First-principles data

molybdenum (100) (clean starting surface, added fluorine coverage 1.3 nm⁻²), recoil ejection of MoF from the surface, kick along the outward normal to the group MoF as a whole with ligands that it shared with its neighbours, which has 9 Mo-Mo and 1 F-Mo bonds to the surface and whose Mo lies 1.69 Å below the highest atom, 0.79 nm² cell at 0 K by r2SCAN molecular dynamics (remark: not checked against measurements) => estimated outward kinetic energy of the ejected MoF after a recoil of 7.926 eV 0.20 eV, estimated outward kinetic energy of the ejected MoF after a recoil of 10.83 eV 3.19 eV